DFT results

SrCuIn3 (I4mm); PBEsol; resistivity at 300 K 12 μΩ cm